[DFT-r2SCAN] ordered In0.5Al0.5P (space group P-4m2), Fe_In: d_min(Fe–P), q = 0 = 2.37 angstrom, Fe off-site displacement, q = 0 = 0.01 angstrom, d_min(Fe–P), q = -1 = 2.36 angstrom, Fe off-site displacement, q = -1 = 0.01 angstrom